formula, space group, system, theory, remark, result
cubic ordered Mg₀.₇₅Cd₁.₂₅C, "P-43m, no. 215", -, HISS, doubtful: the cell and its end members may not have kept one structure, energy relative to the composition-weighted average of Mg₂C and Cd₂C in their Fm-3m forms -23.14 meV/atom
monoclinic Pt₂S₆SeTeTi₂, "Cm, no. 8", -, HSE06+D3(BJ), -, average volume per atom 19.0 Å3/atom
orthorhombic AlGaInSb₃, "Pmm2, no. 25", -, hybrid DFT (HSE06), -, computed energy gap 0.90 eV
Mg3ZnS2SeTe, Pm, -, DFT (r2SCAN), -, static ε_r 7.6
γ-AlTi, "P4/mmm, no. 123", -, DFT (LDA), -, density of states within about 0.2 eV of the Fermi energy 0.921 states/eV per atom; average Fermi velocity 3.628 10⁵ m/s
monoclinic MgO₆Pb₂Ru, "C2/m, no. 12", -, HSE03, -, computed energy gap 0.00 eV
TiSn2Se6, C2/m, -2% biaxial strain in the (001) plane, rVV10, without LO-TO splitting, maximum zone-center phonon frequency (no LO-TO splitting) 249 cm-1
Ga2Al2P3Bi, P3m1, -, DFT (r2SCAN), -, formation energy from the elements -0.39 eV/atom
Ag2Ga2TeSe3, C2, -, hybrid DFT (HSE06), -, computed minimum direct band gap 1.315 eV
Rb2Li4PSb, Pmm2, -, hybrid DFT (HSE06), -, computed energy gap 1.18 eV
MgHfO3, R3c, -, hybrid DFT (HSE06), doubtful: it includes the strain energy of another functional's geometry, formation energy from the elements -3.37 eV/atom
tetragonal ordered TiIn₀.₅Al₀.₅, "P4/mmm, no. 123", -, DFT-PBEsol, -, directionally averaged resistivity–mean free path product 10.81 10⁻¹⁶ Ω m²; (ρλ)_ab 8.020 10⁻¹⁶ Ω m²; out-of-plane (c-axis) ρλ product 35.69 10⁻¹⁶ Ω m²; Hill-averaged Poisson ratio 0.257; aggregate compressional wave velocity V_P 5.923 km/s; aggregate shear-wave velocity V_S 3.387 km/s
rhombohedral BiS₅SbSn₂, "R3m, no. 160", -, DFT (LDA), -, density of states within about 0.2 eV of the Fermi energy 0.132 states/eV per atom
rhombohedral ordered Ga₀.₅Al₀.₅As, "R-3m, no. 166", -, DFT (LDA), -, lowest zone-centre optic mode frequency (negative when imaginary) 93.98 cm-1
trigonal Ga₂Ir₂MgY, "P-3m1, no. 164", -, DFT (r2SCAN), -, average volume per atom 17.6 Å3/atom
tetragonal ordered MgS₀.₈Te₀.₂, "I-4m2, no. 119", +0.75% biaxial strain in the (001) plane, DFT (r2SCAN), -, computed minimum direct band gap 2.596 eV
monoclinic Mg₂Se₃Sn₂Te, "Cm, no. 8", -3% biaxial strain in the (100) plane, DFT (r2SCAN), -, average volume per atom 24.9 Å3/atom
tetragonal Co₃Ni₂, "I4/mmm, no. 139", -, PET-OMat-S (machine-learned potential), -, single-crystal elastic constant C11 145.9 GPa; single-crystal elastic constant C12 251.7 GPa; single-crystal elastic constant C13 145.6 GPa; single-crystal elastic constant C33 305.9 GPa; single-crystal elastic constant C44 124.0 GPa
hexagonal GaHf₂N, "P6₃/mmc, no. 194", +1.5% uniaxial strain along [1-100], PET-OMat-S (machine-learned potential), -, lowest zone-centre optic mode frequency (negative when imaginary) 54.84 cm-1
Mg3GeS4, I-42m, -, DD-r²SCANH, -, computed energy gap 2.49 eV
monoclinic Al₂N₄ScY, "C2/m, no. 12", -1.2% biaxial strain in the (010) plane, HSE12s, -, computed minimum direct band gap 2.964 eV
Na2RuBr6, Fm-3m, -, PBEsol+SOC, -, density of states within about 0.2 eV of the Fermi energy 0.520 states/eV per atom; maximum spin magnetic moment on a single atom 1.323 Bohr magnetons; largest magnitude of the atomic orbital moment μ_L 0.199 Bohr magnetons
rhombohedral CrF₆Sb, "R-3, no. 148", +1.5% shear strain between [1-100] and [0001], OFR2, -, maximum spin magnetic moment on a single atom 2.816 Bohr magnetons
orthorhombic AlN₆Sc₅, "Cmmm, no. 65", -, DFT (r2SCAN), -, formation energy from the elements -1.99 eV/atom
trigonal GeS₂Se₂Ti, "P-3m1, no. 164", -, r²SCAN+rVV10, -, formation energy from the elements -0.87 eV/atom
CSiTi₂ MAX phase, -, "+1.5% biaxial strain in the (0001) plane, other dimensions held", optB86b-vdW, -, density of states within about 0.2 eV of the Fermi energy 0.407 states/eV per atom; ΔE vs. the undeformed cell 6.639 meV/atom; average in-plane stress (tensile positive) 5.465 GPa
orthorhombic Ge₃O₈Ti, "C222, no. 21", -, DFT-PBEsol, -, Hill-averaged shear modulus G_H 77.52 GPa; Young's modulus E in the Hill approximation 203.9 GPa; largest normal-mode wavenumber at the simulation cell's Brillouin-zone center 808.1 cm-1; energy relative to the composition-weighted average of TiO₂ and GeO₂ in their I41/amd forms 13.43 meV/atom; Hill-averaged Poisson ratio 0.315; aggregate compressional wave velocity V_P 7.539 km/s
rhombohedral Cd₃Hg₂SeTe₄, "R3m, no. 160", -, DFT-PBEsol, -, lowest zone-centre optic mode frequency (negative when imaginary) 16.74 cm-1
stannite Ag₂CoS₄Sn, -, -, AM05, not the ground state, density of states within about 0.2 eV of the Fermi energy 0.428 states/eV per atom; spin polarization P close to the Fermi level -94.68 %; maximum spin magnetic moment on a single atom 2.138 Bohr magnetons
tetragonal CuScY₂, "P4mm, no. 99", -, PET-OMat-S (machine-learned potential), -, Hill-averaged shear modulus G_H 23.06 GPa; Young's modulus E in the Hill approximation 59.55 GPa; single-crystal elastic constant C11 75.88 GPa; single-crystal elastic constant C12 31.07 GPa; single-crystal elastic constant C13 38.50 GPa; single-crystal elastic constant C33 60.78 GPa
tetragonal Cu₂MgSc₃, "P4/mmm, no. 123", -, DFT-PBEsol, -, density of states within about 0.2 eV of the Fermi energy 0.739 states/eV per atom; Hill-averaged shear modulus G_H 40.80 GPa; Young's modulus E in the Hill approximation 102.8 GPa; single-crystal elastic constant C11 122.2 GPa; single-crystal elastic constant C12 48.53 GPa; single-crystal elastic constant C13 52.88 GPa
Ga5As4Sb, R3m, -, DFT (r2SCAN), -, lowest zone-centre optic mode frequency (negative when imaginary) 40.48 cm-1